crystal, symmetry, functional, result
Cd2Sn2As3P, #5, r2SCAN+rVV10 shifted to the HSE06 gap, long-wavelength limit of the optical refractive index n∞ 3.52; ε∞ 12.4; index of refraction n for 589 nm light 4.33; long-wavelength refractive-index anisotropy 0.082; Δn at 589 nm 0.130; direct absorption edge (α = 1 μm⁻¹) 0.65 eV
La2NiN, Cmcm, r²SCAN, density of states at the Fermi level 0.50 per eV per atom